With GGA-PBE, we obtain for NaCl-type InSe(110) surface (10.5 Å film) a ⟨dNN⟩ of 2.855 Å, a film thickness t from the outermost nuclear positions of 8.403 Å and a minimum distance between any two atoms of 2.748 Å.
With GGA-PBEsol, we obtain for a neutral Sr antisite on the La site (Sr_La) in tetragonal GaLaSrO4 (I4mm) (35-atom cell) (remark: doubtful) a net spin magnetisation per cell of 0.417 μB and a max. atomic spin moment ms of 0.025 μB.
With LDA, we obtain for tetragonal Nb5Te4(001) surface (I4/m) (3.6 Å film) a DOS near EF (about ±0.2 eV) of 0.782 states/eV per atom.
Calculations on the (010) surface of ScNbGa2Sb2 (Amm2) (7.9 Å film) with GGA-PBEsol (remark: doubtful) yield a DOS near EF (about ±0.2 eV) of 0.706 states/eV per atom.
With GGA-PBEsol, we obtain for trigonal AlGaNAs(11-20) surface (P3m1) (3.6 Å film) an ionization energy of 5.52 eV.
Calculations on S on the Br site (S_Br) in a sheet of Hf2N2IBr (1 in 4) with GGA-PBE (remark: doubtful: the moment doesn't fit the electron count, so bands are partly filled on this k-mesh) yield a theoretical largest spacing between adjacent energy levels near the Fermi level of 1.176 eV and a theoretical highest occupied to lowest unoccupied eigenvalue gap of 0.000 eV.
With GGA-PBE, we obtain for orthorhombic IrWO4 (Cmmm) a ΔHf of -1.36 eV atom⁻¹.
With vdW-DF-C09, we obtain for Sr substituting for Ba in Ba3N (P63/mcm) (1 in 18) a DOS near EF (about ±0.4 eV) of 0.630 states/eV per atom.
Calculations on rhombohedral Fe3Co3LiGe4 (R3m) with rSCAN yield a magnetic moment of 0.91 μB per atom.
With GGA-PBEsol, we obtain for monoclinic GeSi2N4 (P21/m) a cell parameter a of 7.766 Å, a unit-cell edge length b of 2.976 Å and a length of lattice vector c of 7.805 Å.
With GGA-PBEsol, we obtain for monoclinic Al2Ga2Se3S3 (Cm) a conduction-band effective mass of 0.18 m_0.
Calculations on orthorhombic AlGa3Sb3Bi (Pmm2) with GGA-PBEsol yield a polycrystalline transverse sound velocity of 2.145 km s⁻¹ and a Debye characteristic temperature from elastic data of 230.1 K.
Calculations on orthorhombic ZrO2(100) surface (Pca21) (10.5 Å film) with GGA-PBEsol yield a theoretical band-gap energy of 3.52 eV. Experimentally, bulk ZrO2 (phase not stated) has a band gap of 5.8 eV.
With LAK, we obtain for tetragonal Pd4CaBaAs4 (I4/mmm) a DOS near EF (about ±0.4 eV) of 0.347 states/eV per atom.
Calculations on a sheet of monoclinic SnHfS2Se2 (C2/m) (1 layer) with PBE+D3(BJ) yield a ⟨dNN⟩ of 2.609 Å, a z_max − z_min of the atomic positions of 3.289 Å, a cell parameter a of 3.672 Å and a unit-cell edge length b of 6.491 Å.
Calculations on triclinic ScYGeSiO7 (P1) with GGA-PBEsol yield a polycrystalline transverse sound velocity of 3.564 km s⁻¹ and a Debye characteristic temperature from elastic data of 511.5 K.